A free-standing 3.11 nm thick (111) film of Ir [Fm-3m] (14 atomic layers, with 7.8 O atoms/nm² adsorbed in an ordered layer on the top face) was studied in RPBE on rescaled r2SCAN geometries (remark: this method missed its lab check on elements' work functions), where its WF (avg. of top and bottom faces) equals 5.60 eV.
Within rev-vdW-DF2, the CH3C adlayer on the N-terminated ε-TaN(10-11) surface (1.12 nm² cell) is found to have a work function Φ at 0.9 nm⁻² of 4.15 eV, a mean net charge per adsorbate from Bader analysis, coverage 0.9 per nm² of -1.11 e, a work function Φ at 3.6 nm⁻² of 3.81 eV, a mean net charge per adsorbate from Bader analysis, coverage 3.6 per nm² of -1.12 e, a work function Φ at 5.4 nm⁻² of 3.93 eV and a mean net charge per adsorbate from Bader analysis, coverage 5.4 per nm² of -0.76 e.
an adlayer of Cp on Ru(10-11) (1.59 nm² cell) was studied in rev-vdW-DF2, where its work function Φ at 2.5 nm⁻² equals 3.69 eV, its mean net charge per adsorbate from Bader analysis, coverage 2.5 per nm² equals -0.62 e, its work function Φ at 3.2 nm⁻² equals 3.67 eV, its mean net charge per adsorbate from Bader analysis, coverage 3.2 per nm² equals -0.58 e, its work function Φ at 3.8 nm⁻² equals 3.57 eV and its mean net charge per adsorbate from Bader analysis, coverage 3.8 per nm² equals -0.62 e.
Cu lattice-matched in-plane to an V(110) substrate (2 monolayers) was studied in r2SCAN+rVV10 (remark: the slab's magnetism may be an artefact), where its electronic work function (EWF) equals 4.38 eV, its nearest-neighbor distance from the first layer to substrate V equals 2.54 Å, its q_Bader per atom (first layer) equals -0.28 e, its abs(μ_spin) per atom (Hirshfeld, top layer) equals 0.00 Bohr magnetons and its top-layer εd relative to EF equals -2.45 eV.
Within r2SCAN+rVV10, Au lattice-matched in-plane to an Pd(110) substrate (2 monolayers) (remark: the program warned about an electronic state; the slab's magnetism may be an artefact) is found to have an electronic work function (EWF) of 5.10 eV, a d_min(first layer–Pd_sub) of 2.81 Å, a q_Bader per atom (first layer) of -0.03 e, an abs(μ_spin) per atom (Hirshfeld, top layer) of 0.01 Bohr magnetons and a top-layer εd relative to EF of -3.40 eV.
Within r2SCAN+rVV10, Ir lattice-matched in-plane to an Au(111) substrate (3 monolayers) is found to have an electronic work function (EWF) of 5.30 eV, a d_min(first layer–Au_sub) of 2.83 Å, a q_Bader per atom (first layer) of 0.00 e, an abs(μ_spin) per atom (Hirshfeld, top layer) of 0.00 Bohr magnetons and a top-layer εd relative to EF of -1.96 eV.
A free-standing 0.71 nm thick (111) film of Al3Sc [Pm-3m] (3 atomic layers, with 3.5 F atoms/nm² adsorbed in an ordered layer on the top face) was studied in PBEsol on rescaled r2SCAN geometries (remark: this method missed its lab check on elements' work functions), where its WF (avg. of top and bottom faces) equals 4.29 eV.
one sodium atom on an unsupported 1T-phase TiS2 monolayer with one sulfur vacancy on the upper side (where it lands from above, in a periodic sheet of 47 atoms) was studied in r2SCAN+rVV10, where its vacuum level on the atom's side minus Fermi level equals 4.62 eV.
Cl-covered Ag(111) at a coverage of 1.2 Cl atoms/nm², starting from the clean surface (0.86 nm² cell) was studied in rev-vdW-DF2//r2SCAN+rVV10 (remark: r2SCAN+rVV10 missed its lab check on level shifts), where its electronic work function equals 5.09 eV and its work function change relative to the unmodified surface equals 0.35 eV.
Within rev-vdW-DF2, a CH3COCHCOCH3 adsorbate layer on the rhodium (211) surface (1.78 nm² cell, acac: acetylacetonate) is found to have a work function Φ at 3.9 nm⁻² of 3.48 eV and a mean net charge per adsorbate from Bader analysis, coverage 3.9 per nm² of -0.53 e.
Within RPBE on rescaled r2SCAN geometries, a free-standing 1.23 nm thick (111) film of CoSi2 [Fm-3m] (12 atomic layers, both faces Si-terminated and cut 0.77 Å above the next Co layer, with 8.2 F atoms/nm² adsorbed in an ordered layer on the top face) (remark: this method missed its lab check on elements' work functions) is found to have a WF (avg. of top and bottom faces) of 5.82 eV.
Within rev-vdW-DF2//r2SCAN+rVV10, the (010) surface of NiSi (indexed in Pnma with b as the shortest axis), initially clean, following adsorption of 10.6 iodine atoms per nm² (1.13 nm² cell) (remark: a rebuilt layer, which a real surface needn't reach; the starting surface has a lower form) is found to have an electronic work function of 4.95 eV and a work function change relative to the unmodified surface of 0.08 eV.
Within rev-vdW-DF2, the SiH3* adlayer on Sc–Si-terminated ScSi(010) (axis lengths c < a < b) (1.16 nm² cell) is found to have a work function Φ at 0.9 nm⁻² of 3.61 eV, a mean net charge per adsorbate from Bader analysis, coverage 0.9 per nm² of -0.69 e, a work function Φ at 1.7 nm⁻² of 3.90 eV, a mean net charge per adsorbate from Bader analysis, coverage 1.7 per nm² of -0.88 e, a work function Φ at 2.6 nm⁻² of 4.35 eV and a mean net charge per adsorbate from Bader analysis, coverage 2.6 per nm² of -0.75 e.
Within r2SCAN+rVV10, a coherent epitaxial Pt layer on a one-monolayer-thick WSe2 sheet (3 monolayers) is found to have an electronic work function (EWF) of 4.90 eV, a d_min(first layer–Se_sub) of 2.50 Å, a q_Bader per atom (first layer) of -0.09 e, an abs(μ_spin) per atom (Hirshfeld, top layer) of 0.00 Bohr magnetons and a top-layer εd relative to EF of -2.07 eV.
Within rev-vdW-DF2, N(CH3)2 on TiN(100) with mixed N/Ti termination (1.07 nm² cell) (remark: the surface itself rearranges; a forced packing, past saturation) is found to have a work function Φ at 7.5 nm⁻² of 3.20 eV and a mean net charge per adsorbate from Bader analysis, coverage 7.5 per nm² of -0.47 e.
CH on Al-terminated theta-CuAl2(001) (1.46 nm² cell) was studied in rev-vdW-DF2 (remark: the surface itself rearranges), where its work function Φ at 2.7 nm⁻² equals 4.11 eV, its mean net charge per adsorbate from Bader analysis, coverage 2.7 per nm² equals -2.10 e, its work function Φ at 5.5 nm⁻² equals 4.15 eV, its mean net charge per adsorbate from Bader analysis, coverage 5.5 per nm² equals -2.11 e, its work function Φ at 6.2 nm⁻² equals 4.07 eV and its mean net charge per adsorbate from Bader analysis, coverage 6.2 per nm² equals -2.10 e.